Calculated properties

Within r2SCAN, a Ga atom (bonded to 4 O; 3.35 Å from the defect) at an O vacancy (charge +2; the missing O was bonded to 2 In, 1 Ga and 1 Zn; nearest metals In at 2.3 Å, Zn at 2.5 Å, In at 3.0 Å, Ga at 3.3 Å and Ga at 3.4 Å) in a-InGaZnO₄ obtained at a quenching rate of 270 K ps⁻¹ (remark: not checked against measurements; a learned potential made the glass; includes a lasting rearrangement of the glass; without the cell's charged background, about 0.2 eV higher per unit of positive charge; with the core hole its sign may differ) is found to have an initial-state Ga 1s core-level binding energy shift relative to the Ga average in the defect-free film of 0.13 eV and a Ga 1s BE shift (initial state only, same atom, defective minus pristine) of 0.04 eV.